## Ir2CdAl (P4/mmm, No. 123)
BLYP results
ΔE_f: -0.42 eV per atom

## Al2CO (aluminum monoxycarbide) (P-4m2, No. 115), -1% (001) biaxial strain
LDA results
theoretical E_g (direct): 1.167 eV

## TiW2CN2 (P3m1, No. 156)
r2SCAN results
remark: without LO-TO splitting
highest optical phonon frequency at Γ: 731 cm⁻¹

## Cd2HgZnS4 (P3m1, No. 156)
rMS-RPBEl results
directionally averaged hole effective mass (harmonic mean): 0.317 m_0

## Pt4AgTiCu4 (Pmmm, No. 47), -1.5% (100) biaxial strain
r2SCAN results
mean atomic volume: 13.9 Å^3/atom

## LiCaTeI (R3m, No. 160)
LDA results
ΔE_f: -1.46 eV per atom

## Cd3Zn5S5Se3 (P3m1)
PET-OMat-S+D3(BJ) (machine-learned potential) results
elastic tensor component C44: 19.38 GPa
polycrystalline Poisson's ratio ν (Hill average): 0.336
longitudinal sound velocity v_l (polycrystalline): 4.409 km/s
speed of sound (shear waves, polycrystal): 2.190 km/s
Debye characteristic temperature from elastic data: 258.2 K

## PF5 (phosphorus(V) fluoride) (P63/mmc, No. 194), at p = 0.5 GPa
HSE06+D3 results
theoretical E_g (direct): 10.07 eV

## Cd3HgS2Se2 (P3m1, No. 156)
r2SCAN results
ΔE_f: -0.66 eV per atom

## WVS3Te (P3m1, No. 156)
PBEsol results
magnetic moment: 0.11 μB per atom

## ordered Na0.5Rb0.5Au (P4/mmm, No. 123)
PET-OMAD-S (machine-learned potential) results
incompressibility: 22 GPa

## Ti4NiPd (P4/mmm)
PET-OMat-S (machine-learned potential) results
mean atomic volume: 15.4 Å^3/atom

## SnGe6C (R3m, No. 160)
PBEsol results
mean atomic volume: 21.1 Å^3/atom

## La2LiCuZn4 (Amm2, No. 38)
vdW-DF2 results
ΔE_f: -0.33 eV per atom

## TiGeO4 (I-4m2), -3.6% biaxial strain in the (110) plane, other dimensions held
rigid-ion Morse (force field) results
remark: without LO-TO splitting
highest optical phonon frequency at Γ: 917 cm⁻¹

## FeC2 (Pmmn)
PET-OMat-S (machine-learned potential) results
mean atomic volume: 7.6 Å^3/atom